compound & symmetry & case & functional & lowest optical phonon at the zone centre (negative if imaginary) [cm⁻¹] \\
\hline
Y6Co4NiPd & I4/mmm & +2.4% uniaxial strain along [100] & PET-OMat-S (machine-learned potential) & 58.20 \\
CdZn$_4$S$_3$Te$_2$ & R3m, No. 160 & at 4 GPa & MACE-MPA-0 (machine-learned potential) & 20.31 \\